Computed values

amorphous InGaZnO4 quenched at 3 K/ps, O atom (bonded to 2 Ga and 1 Zn; 2.88 Å from the defect) at an O vacancy (charge +2; the missing O was bonded to 1 In, 1 Ga and 1 Zn; nearest metals Zn at 2.2 Å, Ga at 2.5 Å, In at 2.7 Å, Ga at 3.2 Å and In at 3.4 Å)
functional: HSE06 on r²SCAN geometries
remark: such values missed their lab check; a learned potential made the glass
quadrupole coupling C_Q of ¹⁷O: 4.89 MHz